Calculated properties

| compound | symmetry | functional | result |
|---|---|---|---|
| MnFe$_3$(PO$_4$)$_4$ | Pmn2$_1$, no. 31 | r²SCAN+U | other spins edge below the valence band top 0.16 eV; other spins edge above the conduction band bottom 0.69 eV |
| CsCl-type IrAl | - | r²SCAN | absorption of a small sphere in water (400 to 700 nm) 16 μm²/μm³; absorption of a small sphere in water (700 to 1350 nm) 6.3 μm²/μm³ |
| YSc$_2$SnC | P4/mmm, no. 123 | r²SCAN | reflectance (450 nm) 41 %; reflectance (550 nm) 44 %; reflectance (633 nm) 46 %; reflectance (650 nm) 46 % |
| Ni$_2$PtP | Cmcm, no. 63 | r²SCAN | energy of formation -0.45 eV/atom |
| Na$_{10}$Mn$_2$O$_9$ | P$\bar{1}$, no. 2 | r²SCAN+U | theoretical band gap 0.91 eV |
| C$_{10}$H$_8$N$_2$O$_5$ | Ima2, no. 46 | r²SCAN+rVV10 | mean Bader charge (C) 0.61 e; mean Bader charge (H) 0.36 e; mean Bader charge (O) -1.25 e; mean Bader charge (N) -1.36 e |
| TbZnSn | P6$_3$/mmc, no. 194 | r²SCAN | states at Fermi level with spin-orbit coupling 0.15 per eV per atom |
| Ca$_3$AgZn$_8$ | R3m, no. 160 | r²SCAN | volume 18.3 Å³/atom |
| Ba$_2$CaSb$_2$ | Ibam, no. 72 | r²SCAN+rVV10 | volume 41.6 Å³/atom |
| Y$_4$CN | Imma, no. 74 | r²SCAN | mean Bader charge (Y) 1.43 e; mean Bader charge (C) -2.43 e; mean Bader charge (N) -2.07 e |
| Mg$_6$AuSn$_2$ | Immm, no. 71 | r²SCAN | mean Bader basin volume (Mg) 8.2 Å³; mean Bader basin volume (Au) 54.8 Å³; mean Bader basin volume (Sn) 58.2 Å³ |
| K$_2$LiTmCl$_6$ | P2$_1$/c, no. 14 | r²SCAN+rVV10 | volume 25.2 Å³/atom |
| Nb2PtAu | I4/mmm | r²SCAN | interband ε2 (3 eV) 15; interband ε2 (5 eV) 9.2 |
| Sc$_2$ZrPdCu$_2$Al$_3$ | Amm2, no. 38 | r²SCAN | colour CIELAB (L*) 76; colour CIELAB (a*) 0.00; colour CIELAB (b*) 1; colour CIELAB (C*) 1 |
| Mn$_2$IrS$_6$ | P$\bar{1}$, no. 2 | HSE | theoretical least direct gap 0.71 eV; theoretical band gap with spin-orbit coupling 0.67 eV |
| C$_{28}$H$_{16}$N$_{10}$NiS$_4$ | I$\bar{4}$, no. 82 | r²SCAN+rVV10 | net moment 0.03 μB/atom |